Calculated properties

Compound  Space group  Functional  Onset of direct absorption at 1 per μm [eV]  Theoretical onset above band gap [eV]  Onset of direct absorption at 10 per μm [eV]  Direct absorption at 589 nm [per μm]  Efficiency of an ideal solar cell 0.5 μm thick by direct absorption [%]
monoclinic CsF8LiPu2  P2/m  r2SCAN shifted to the HSE06 gap  3.62  0.02  6.55  0.00  0.8
monoclinic BrCuH6N2  C2/c  r2SCAN+rVV10 shifted to the HSE06 gap  4.46  0.97  4.75  0.00  0.1